O6 Pb2 Ta1 Y1 (C2/m) | r2SCAN + spin-orbit coupling | spin splitting of the valence band 0.00 meV | spin-splitting parameter α of the valence band 0.00 eV Å | spin-orbit-induced spin splitting in the conduction band 0.00 meV | conduction band spin splitting parameter α_c 0.00 eV Å
Cu4SbP10 (R3m) | r²SCAN | average QTAIM atomic volume of Cu 14.9 Å^3 | average QTAIM atomic volume of Sb 25.2 Å^3 | average QTAIM atomic volume of P 18.5 Å^3
Co1 Fe1 Ta4 (I422) | r²SCAN | G 72.3 GPa | E 195 GPa | Poisson's ratio σ 0.35 | theoretical density 14.9 g/cm^3 | hydrostatic bulk modulus 212 GPa | elastic anisotropy (universal index) 0.04
PdPtSe4 (C2/m) | r2SCAN+rVV10 | K_0 57 GPa